Computed values

At the rev-vdW-DF2 level, the band of the scissor of CH2 bonded to two C (mixed with the bend of CH bonded to two C and Ir; C-C stretch of CH bonded to two C and Ir; 5 modes per cell) at the reacting site after the step O-H* + Ir(EtCp)(cod) → O-Ir(cod)* + EtCpH (cod = 1,5-cyclooctadiene) on (101)-oriented alpha-cristobalite SiO₂ with 4.9 Q3 Si-OH surface sites per nm² (cell area 1.6 nm²) (remark: not checked against measurements; the product may have lower forms) shows an IR intensity per cell with the field normal to the surface of 6.1 km/mol.

At the rev-vdW-DF2 level, the band of the symmetric Si-Cl stretch of Cl bonded to Si (one mode per cell) at the reacting site after the step SiH2Cl2(g) → SiHCl2* + H* (at the two atoms of one dimer (bare Si and bare C)) on silicon (001) (clean, 2x1 reconstruction) (cell area 2.4 nm²) (remark: not checked against measurements; the product may have lower forms) shows an IR intensity per cell with the field normal to the surface of 14 km/mol.